Calculated properties

Crystal & Space group & System & Method & Remark & Result \\
\hline
Ca$_{2}$CrO$_{3}$I & P4/nmm, tetragonal & - & PET-OMat-S+D3(BJ) (machine-learned potential) & - & lowest zone-centre optic mode frequency (negative when imaginary) -64.28 1/cm \\
L10 AuCu & P4/mmm, tetragonal & (100) in-plane biaxial strain of -3% & DFT-r2SCAN & doubtful & energy relative to the unstrained structure 7.007 meV atom⁻¹ \\